Al2Cu (I4/mcm), C16-type, [110] tensile loading, transverse and shear stresses relaxed; DFT-r2SCAN; bond length d of the most stretched Al–Al pair at a tensile strain of 0%: 2.850 Å; bond length d of the most stretched Al–Al pair at a tensile strain of 1%: 2.862 Å; bond length d of the most stretched Al–Al pair at a tensile strain of 2.5%: 2.881 Å
2H polytype of MoSe2 (P63/mmc) with tellurium replacing 6.25% of the selenium (2.0×10²¹ dopant atoms per cm³), layered bulk, neutral dopants in a periodic supercell, undoped r2SCAN+rVV10 lattice parameters, without SOC; r2SCAN on r2SCAN+rVV10 geometries (remark: not checked against measurements); M_rms·V_cell for dopant scattering of electrons (q = 1.10 Å⁻¹, states 0.03 eV from E_c): 11 eV Å³
pristine Ru(0001), band of the symmetric C-H stretch of CH3 bonded to N (one mode per cell) at the reacting site after the step NMe2* → NMe* + CH3* (earlier: NMe2 is adsorbed alone), in-plane cell area of 1.0 nm²; r2SCAN+rVV10 (remark: not checked against measurements; the product may have lower forms); IR intensity per cell with the field normal to the surface: 13 km/mol
C2H2(ads) → 2 CH(ads) on Mo3Si(110) (Si-terminated) with a preadsorbed N coverage of 11.8 nm⁻², in-plane cell area 1.35 nm²; rev-vdW-DF2 (remark: this method missed its lab check on clean surfaces' barriers; the layer has a lower arrangement that the search missed; the surface itself rearranges; the layer rearranges into a lower form than its reference; may include a further rebuilding of the surface); change in transition-state energy from the clean surface, with both energies relative to the gas: 0.37 eV
HfZrO4 (Pc), Ga on Hf's site next to a vacancy of O, polar orthorhombic phase, Hf and Zr in alternate (001) planes, charge +2, spin 1/2, on the O site with 2 Hf and 1 Zr at a mean 2.11 Å, about C1 symmetry; DD-PBE0 on HSE06 geometries; total spin population on the Ga atoms: -0.01 electrons; total spin population on the Hf atoms: -0.01 electrons; total spin population on the O atoms: 1.03 electrons; total spin population on the Zr atoms: -0.02 electrons
tetragonal rutile O2Sn, Ca_Sn, total magnetic moment 2 μB for q = 0 and 1 μB for q = -1; HISS (remark: this method missed its lab check); (-1/0) thermodynamic transition level above the valence band edge: 1.56 eV; (-1/0) thermodynamic transition level below the conduction band edge: 2.49 eV
antipolar orthorhombic (Pbca) Hf0.5Zr0.5O2 with Be on 3.12% of the cation sites and compensating vacancies on 1.56% of the O sites, clamped to the polar phase's (001) plane at +2% biaxial strain, in its own lowest orientation, one quasi-random Zr16Hf15BeO63 cell; r2SCAN+rVV10 (remark: not checked against measurements); total energy relative to the ferroelectric orthorhombic (Pca2_1) film: -21.7 meV per formula unit
wurtzite GaN (P63mc), Li_Ga–Si_Ga pair, charge 0, spin 1/2, about Cs symmetry, nucleus: Ga with 4 N at 1.95 Å, 4.37 Å from the atom with the most spin, mean of 2 alike; DFT-HSE06 (remark: the isotropic part lacks core polarization); principal value of A(⁶⁹Ga) closest to zero: -5.21 MHz; ⁶⁹Ga principal hyperfine coupling constant (second largest in magnitude): -7.49 MHz; ⁶⁹Ga principal hyperfine coupling constant (largest in magnitude): -7.81 MHz
substitutional Al on Ru sites at the Σ3 (112)[1-10] STGB in CsCl-structured RuAl, areal solute density 1.15 atoms/nm²; DFT-r2SCAN (remark: not checked against measurements); E_seg (best site, relative to the matching site in bulk RuAl, negative if bound): -0.51 eV
extra rhodium atom in compacted amorphous SiO2, q = +2, ensemble mean over amorphous models, lowest-energy site in each; DFT-r2SCAN (remark: this method missed its lab check; the glass is a bond-switching model); shortest Rh–X distance (X = any atom): 2.09 Å
polar orthorhombic (Pca21) HfO2 with Er on 6.25% of the cation sites and compensating vacancies on 1.56% of the O sites, (001) film at 0% biaxial strain, one quasi-random Hf30Er2O63 cell, uniform polarization reversal with oxygen crossing the cation planes, through Pbcm; DFT-PBEsol (remark: not checked against measurements); ΔE_sw (switching barrier): 167.7 meV per formula unit; end-point energy difference of the switching path (final minus initial) at fixed dopant arrangement: 2.7 meV per formula unit; spontaneous polarization P_s (half the switched charge along c): 67.1 μC/cm²
a-Si3N4 with 4.3 NH2 sites/nm² and 4.3 NH sites/nm², band of the antisymmetric N-H stretch of NH2 bonded to Si (the higher in wavenumber of 2 such; one mode per cell) at the reacting site after the step N-H* + SiMe3(NMe2) → N-SiMe3* + HNMe2, in-plane cell area of 1.2 nm²; DFT-PBEsol (remark: one small patch, and a learned potential made the glass; the product may have lower forms); avg. bond length (stretching bonds): 1.024 Å
the aqueous cleavage of the Si-Si bond of SiH(OH)-Si on an edge of a ten-atom cage cut from silicon and capped with H, as on a (100) face (a cluster model of silicon) by F⁻ with NH4⁺, 3 further explicit waters, etchant at 1 mol/L, its parts already together, associative path; ωB97M-V/SMD//B3LYP-D4 (remark: this method missed its lab check; B3LYP-D4 and ωB97M-V disagree, so the saddle may be misplaced); in vacuo electronic energy contribution to the free energy of activation at 25 °C: -50.2 kJ/mol; implicit solvation contribution to the free energy barrier at 25 °C: 26.3 kJ/mol; ΔZPE‡ at 25 °C: 8.4 kJ/mol; thermal enthalpy contribution to the Gibbs free energy of activation at 25 °C: -0.4 kJ/mol; activation entropy term −TΔS‡ at 25 °C: 57.7 kJ/mol
gaseous MgCl(NiPr2), name: chloro(diisopropylamido)magnesium; ωB97M-V//ωB97X-D3(BJ) (remark: not checked against measurements); VIE: 7.55 eV; adiabatic IP: 7.31 eV; AEA: 0.41 eV; VDE (anion): 1.34 eV
F-terminated m-HfO2(-111) (18.3 F nm⁻²), N atom (bonded to 2 N, and to Hf of the surface) of intact adsorbed benzotriazole, at a coverage of 0.76/nm²; HSE06 ΔSCF on r2SCAN+rVV10 geometries (remark: its lab check passed, but had no case like this; the surface is metastable, as it has a lower form; a bond of the surface opens); N 1s binding energy (referenced to the vacuum level of the adsorbate-free surface, calibrated to one measured line): 408.15 eV
the aqueous cleavage of the Si-N bond of SiF2-NH in the ring SiF2NH(SiH2NH) (a cluster model of silicon nitride) by OH⁻, 3 further explicit waters, etchant at 1 mol/L, an alternative to the lowest path found, associative path; PBE0-D3(BJ)/SMD//B3LYP-D4 (remark: this method missed its lab check; ωB97M-V's Si-N barriers are far below those from measured etch rates); Gibbs energy of activation at 25 °C taken as the largest increase from the reactants or any preceding minimum: 42.2 kJ/mol
reaction Hf(NH2)CpCl2* → HfCp(NH)Cl2* + H* on Hf/N-terminated HfN(100); harmonic transition-state theory on RPBE//rev-vdW-DF2 (remark: the barrier may be too low, as DFT didn't follow the whole path); lg(k_fwd/s⁻¹) at 200 °C: 4.5; lg(k_fwd/s⁻¹) at 300 °C: 6.1; lg(k_fwd/s⁻¹) at 400 °C: 7.2; log10(k_rev/s⁻¹) at 300 °C, per site at unit coverages: 2.1
Ge(100)-(2×1), with one Br on each dimer atom, etch step H(g) → H (on the site's neighbour Ge), with the surface's Ge-Ge parted (the first reaction of H• near the Ge-Ge back bond of (*Ge)2(*GeBr)GeBr), 1.28 nm² cell; r2SCAN+rVV10; r(Ge–H) (newly formed bond, product): 1.55 Å
bare bixbyite In2O3(111), Xe atom (in FXe; bonded to F, and to O of the surface) of reacted XeF2 (split into FXe (on O) and F (on In)), coverage 0.56 per nm²; r2SCAN+rVV10 (remark: other products may be lower); bond distance R(Xe–F): 2.02 Å; Xe–O(surf) bond length: 2.10 Å; height above the topmost non-hydrogen atom of the adsorbate-free surface: 2.2 Å
near-interface V_Ga, fully strained (pseudomorphic) Al0.25Ga0.75N on GaN(0001), GaN (000-1) N-face against Al0.25Ga0.75N, interface 2, 3.5 Å into Al0.25Ga0.75N, site bonded to 4 N; DFT-HSE06 (remark: one site in one model; the defect moves or rebonds away from this site; includes a wider rearrangement of the stack; a broken-symmetry spin state; this method missed its lab check); effective electron correlation energy, U_eff, of the defect in charge state +2: -0.45 eV; effective electron correlation energy, U_eff, of the defect in charge state +1: 0.12 eV
out-diffusion of B at the δ-Ni2Si(100) surface terminated by Ni, b < a < c setting, 1.9 B/nm², from the most stable site 2.15–4.3 Å deep to the most stable site within 2.15 Å of the surface; BEEF-vdW + harmonic transition-state theory on rescaled rev-vdW-DF2 geometries and vibrations (remark: not checked against measurements; a host atom moved far off its site; metastable, as a structure with a displaced host atom lies lower; a whole plane shifted sideways, so it may depend on the slab's size); base-10 logarithm of the rate constant in s⁻¹ at 200 °C: 8.1; base-10 logarithm of the rate constant in s⁻¹ at 300 °C: 8.9; base-10 logarithm of the rate constant in s⁻¹ at 400 °C: 9.5
a single Pb adatom on Hf(0001); transition-state theory on RPBE with PBEsol's prefactor (remark: the same calculation in r2SCAN+rVV10 missed its lab check on barriers; the slab's magnetism may be an artefact); site-to-site jump frequency per path along the easiest direction at 25 °C: 9.9e+09 s⁻¹; site-to-site jump frequency per path along the easiest direction at 100 °C: 2.6e+10 s⁻¹
interstitially incorporated Co in amorphous La2Hf2O7, averaged over the lowest-energy site in each cell; HSE06 on r2SCAN geometries (remark: not checked against measurements; a learned potential made the glass; an electronic state is unsure); (-1/0) thermodynamic transition level above the valence band edge: 4.54 eV
amorphous As2Se3, one NH3 molecule, at one cell's bottleneck, centred 2.41 Å from the nearest atom of the undisturbed glass, closest contact H to Se 2.35 Å, at the transition state; r2SCAN+rVV10 (remark: a learned potential made the glass; a lower path may be missing); 7th highest harmonic frequency from the guest-only partial Hessian: 490 1/cm; 8th highest harmonic frequency from the guest-only partial Hessian: 420 1/cm; 9th highest harmonic frequency from the guest-only partial Hessian: 280 1/cm; 10th highest harmonic frequency from the guest-only partial Hessian: 250 1/cm; 11th highest harmonic frequency from the guest-only partial Hessian: 210 1/cm